DFT results

HfSnO4 (space group Cmmm)
functional: SevenNet-0 (machine-learned potential)
shear modulus (Hill average): 85.13 GPa
Young's modulus (Hill average): 220.9 GPa
Poisson's ratio (Hill average): 0.297
longitudinal speed of sound in a polycrystal: 6.112 km/s
transverse speed of sound in a polycrystal: 3.283 km/s
elastic Debye temperature: 468.3 K

hexagonal SnTi₃
functional: DFT-LDA
density of states within about 0.4 eV of the Fermi level: 1.192 states/eV per atom